Simulation summary

Ru2VO6 (P42/mnm)
functional: PBEsol+DMFT
largest local d moment surviving at long times in the paramagnet: 0.522 μB
maximum short-time (τ = 0) d-shell moment: 1.617 μB
mass enhancement factor: 1.532

Cd8Mg2SeSTe8 (P1), at 3 GPa
functional: DFT (r2SCAN)
longest Se–X distance (X = first-shell neighbor): 2.659 Å
volume change: -5.989 %

In5Ga3Te4Se4 (P3m1), ε_biax = -1.5% in the (0001) plane
functional: r2SCANh
calculated VBM–CBM gap: 1.03 eV

YNi3Si2 (P6/mmm)
functional: DFT (LDA)
DOS within ~0.2 eV of E_F: 0.778 states/eV per atom